We ran r2SCAN meta-GGA on Te₃SeO₈ in C2, No. 5 (remark: doubtful: the cell and its end members may not have kept one structure) and found that its energy of mixing from TeO2 and SeO2 in the P41212 structure is 1.846 meV/atom.